First-principles data

Calculations on a Hf dopant on a Ba site (Hf$_{Ba}$) (14-fold site) in Ba$_5$Ga$_5$Sn [P$\bar{6}$m2] (substitution level 1/15) with r²SCAN+SOC yield an average DOS within approximately ±0.4 eV of the Fermi level of 0.362 states/eV per atom. Calculations on ScZnVO$_4$ [Imma] with DFT (PBEsol) yield an average DOS within approximately ±0.4 eV of the Fermi level of 0.346 states/eV per atom, a spin polarisation near the Fermi level of 92.92 % and a largest atomic spin magnetic moment of 1.525 μB. Calculations on a Bi dopant on a Se site (Bi$_{Se}$) (site 2 of 6) in HfPt$_3$Se$_6$Te$_2$ [P3m1] (substitution level 1/18) with r²SCAN+rVV10 yield an average DOS within approximately ±0.4 eV of the Fermi level of 0.276 states/eV per atom. With PBEsol+D3(BJ), we obtain for Ca4AuZn [P4/mmm] an average DOS within approximately ±0.4 eV of the Fermi level of 0.811 states/eV per atom. Calculations on Ti$_4$C$_2$PSe [P$\bar{6}$m2] with TASK yield an average DOS within approximately ±0.4 eV of the Fermi level of 0.386 states/eV per atom. Calculations on a neutral S vacancy (V$_{S}$) (site 2 of 7) in Ta$_2$W$_2$S$_7$Te [P1] (24 atoms per supercell) with HSE06+D3(BJ) yield an average DOS within approximately ±0.4 eV of the Fermi level of 0.307 states/eV per atom. With r²SCAN+SOC, we obtain for a neutral Pd vacancy (V$_{Pd}$) (next to 1 Al, 7 Au and 5 Pd) in Pd$_6$Au$_5$Al [Immm] (24 atoms per supercell) an average DOS within approximately ±0.4 eV of the Fermi level of 0.372 states/eV per atom. Calculations on a Cu dopant on an Au site (Cu$_{Au}$) in Ni$_2$AuIn [P4/mmm] (substitution level 1/8) with WC (remark: doubtful: the average over energy may be far from the value at the Fermi level itself, and can even change the other way) yield an average DOS within approximately ±0.4 eV of the Fermi level of 0.576 states/eV per atom.